Calculated properties

a-InGaZnO₄ at a low density of 4.75 g/cm³, O atom (bonded to 1 In and 2 Ga; 2.56 Å from the defect) at interstitial H (charge -1; as H on metal; nearest metals In at 1.9 Å, Zn at 1.9 Å, In at 2.3 Å, Ga at 3.1 Å and In at 3.3 Å); LAK on r2SCAN geometries (remark: such values missed their lab check; a learned potential made the glass; usually not the lowest form at this charge; includes a lasting rearrangement of the glass); electric quadrupole coupling constant C_Q of the O-17 nucleus: 4.84 MHz
non-crystalline In-Ga oxide of metal composition In:Ga = 3:1, O atom (bonded to 3 In and 1 Ga; 2.68 Å from the defect) at interstitial H (charge +1; as a hydroxyl; nearest metals In at 2.4 Å, Ga at 2.7 Å, In at 2.7 Å, In at 2.8 Å and In at 2.9 Å); LAK on r2SCAN geometries (remark: such values missed their lab check; a learned potential made the glass); electric quadrupole coupling constant C_Q of the O-17 nucleus: -2.23 MHz
amorphous multicomponent oxide with In, Ga and Zn cations in a mole ratio of 2:1:1, O atom (bonded to 2 In and 1 Ga at 1.85 to 2.14 Å), defect-free, quenched sample 3; DFT-r2SCAN (remark: such values missed their lab check; a learned potential made the glass); electric quadrupole coupling constant C_Q of the O-17 nucleus: 4.30 MHz; EFG asymmetry parameter η: 0.25
amorphous multicomponent oxide with In, Ga and Zn cations in a mole ratio of 2:2:1, O atom (bonded to 1 In, 1 Ga and 1 Zn at 1.80 to 2.08 Å), defect-free, quenched sample 8; HSE06 on r2SCAN geometries (remark: such values missed their lab check; a learned potential made the glass); electric quadrupole coupling constant C_Q of the O-17 nucleus: 5.23 MHz
amorphous multicomponent oxide with In, Ga and Zn cations in a mole ratio of 5:1:6, O atom (bonded to 2 In and 1 Zn; to 2 In and 2 Zn without the defect; 2.21 Å from the defect) at an O vacancy holding one H (charge +1; as H on metal; the missing O was bonded to 2 In and 2 Zn; nearest metals Zn at 2.2 Å, In at 2.2 Å, Zn at 2.6 Å, Zn at 2.6 Å and In at 2.7 Å); LAK on r2SCAN geometries (remark: such values missed their lab check; a learned potential made the glass); electric quadrupole coupling constant C_Q of the O-17 nucleus: 4.37 MHz
amorphous In-Ga-Zn oxide (In:Ga:Zn = 2:1:2), O atom (bonded to 3 In and 1 Ga; 3.99 Å from the defect) at an O vacancy holding one H (charge +1; as H on metal; the missing O was bonded to 3 In and 1 Ga; nearest metals Ga at 1.9 Å, In at 2.2 Å, In at 2.4 Å, In at 2.5 Å and Ga at 3.4 Å); HSE06 on r2SCAN geometries (remark: such values missed their lab check; a learned potential made the glass); electric quadrupole coupling constant C_Q of the O-17 nucleus: -4.70 MHz
amorphous multicomponent oxide with In, Ga and Zn cations in a mole ratio of 1:1:2, O atom (bonded to 2 Ga and 1 Zn; 3.88 Å from the defect) at an O vacancy holding two H (charge 0; as two H on metals; the missing O was bonded to 2 In and 2 Zn; nearest metals Zn at 1.8 Å, In at 2.2 Å, In at 2.4 Å, Zn at 3.0 Å and Ga at 3.4 Å); DFT-r2SCAN (remark: such values missed their lab check; a learned potential made the glass); electric quadrupole coupling constant C_Q of the O-17 nucleus: 4.83 MHz; EFG asymmetry parameter η: 0.72